DFT results

When In3GaP3Sb (Cm, monoclinic) is calculated with r2SCAN, the smallest first-neighbour distance of phosphorus is 2.387 Å and the longest P–X distance (X = first-shell neighbor) is 2.645 Å.

When Ga2AlP3 (Cm, monoclinic) is calculated with r2SCAN, the smallest first-neighbour distance of phosphorus is 2.358 Å and the longest P–X distance (X = first-shell neighbor) is 2.376 Å.

When C2H8FN4O4P (Cc, monoclinic) is calculated with HSE06+D3, the smallest first-neighbour distance of phosphorus is 1.480 Å and the longest P–X distance (X = first-shell neighbor) is 1.572 Å.